Calculated properties

At the r²SCAN+D3(BJ)-ATM level, BiAg4Ca4Sb3 (space group No. 6) shows a CaAgSb–CaAgBi mixing energy (Pnma endmembers as reference) of 1.436 meV/atom.